Calculated properties

[r2SCAN] TaW2B (116) surface in I4_1/amd: γ_surf = 3.64 J/m²
[r2SCAN] cubic SrTaO3 (110) surface: γ_surf = 1.09 J/m²
[r²SCAN+rVV10] Cs3KNa2Y2(O2)F10 (001) surface in Immm: γ_surf = 0.54 J/m²
[PBEsol] YGaAl (11-20) surface in P6_3/mmc: γ_surf = 1.37 J/m²
[r2SCAN] Mg6Ga2N in P4/mmm, (201) surface: γ_surf = 0.98 J/m²
[r²SCAN+rVV10] SrIn2P2 in P63/mmc, (10-10) surface: γ_surf = 0.84 J/m²
[r2SCAN] Hg2Ga4GeSiP8 in P2, (101) surface: γ_surf = 0.74 J/m²
[r2SCAN] Sc2ZrNb2Sn2H8 (103) surface in P4/mmm: γ_surf = 1.04 J/m²
[r2SCAN] Ba2SrO3 (010) surface in Immm: γ_surf = 0.46 J/m²
[r²SCAN+U] BiFeO3 (110) surface in Cc: γ_surf = 0.90 J/m²
[r2SCAN] Mg3PdP2 (100) surface in P-4m2: γ_surf = 0.68 J/m²
[r2SCAN] TiSn5O12 (210) surface in P-42_1m: γ_surf = 1.52 J/m²
[r2SCAN] Cd2Ge2AsP3 (100) surface in C2: γ_surf = 0.76 J/m²
[r²SCAN+rVV10] C15 TaCr2 (111) surface, no spin: γ_surf = 4.04 J/m²
[r²SCAN+rVV10] MgAl2SiP4 (102) surface in I-4: γ_surf = 1.06 J/m²
[r²SCAN+rVV10] LaY3Rh3PtSbTe3 (01-18) surface in R3m (remark: may be polar): γ_surf = 1.23 J/m²
[r2SCAN] GeSiB38As38 (0001) surface in P3 (remark: may be polar): γ_surf = 2.09 J/m²
[r²SCAN+rVV10] Hg4Se3S in Pmn21, (230) surface (remark: perhaps lowered by a distortion): γ_surf = 0.25 J/m²
[r²SCAN+rVV10] CsHgF4 (11-1) surface in C2/c: γ_surf = 0.34 J/m²
[r2SCAN] InGaTeO6 (0001) surface in P312 (remark: may be polar): γ_surf = 2.42 J/m²
[r2SCAN] HfZrB4 in P6/mmm, (10-12) surface: γ_surf = 3.02 J/m²
[r²SCAN+rVV10] BaY2Be2As4 (10-14) surface in R-3m: γ_surf = 0.75 J/m²
[r²SCAN+rVV10] Bi2SF4 in R-3m, (10-14) surface (remark: perhaps lowered by a distortion): γ_surf = 0.53 J/m²
[r²SCAN+rVV10] TlCdAsSe3 (010) surface in Pmn2_1 (remark: may be polar): γ_surf = 0.38 J/m²
[r²SCAN+rVV10] NbRhGe (21-31) surface in P-62m: γ_surf = 2.32 J/m²
[r²SCAN+rVV10] Cs2AgGaBr4Cl2 (103) surface in I4/mmm (remark: perhaps lowered by a distortion): γ_surf = 0.28 J/m²
[r²SCAN+U] NaAlCr4O8 (210) surface in F-43m (remark: may be polar): γ_surf = 1.46 J/m²
[r2SCAN] CuAl2Si2As5 (211) surface in C2: γ_surf = 0.78 J/m²
[r²SCAN+rVV10] SnGe7Te8 (01-12) surface in R3m: γ_surf = 0.39 J/m²
[r2SCAN] Rb2K4O (100) surface in P2_1/m (remark: perhaps lowered by a distortion): γ_surf = 0.11 J/m²
[r2SCAN] FeNbO4 (110) surface in P-42_1m: γ_surf = 0.66 J/m²
[r²SCAN+rVV10] CsCu3Se3 (10-12) surface in P6_3/mcm: γ_surf = 0.17 J/m²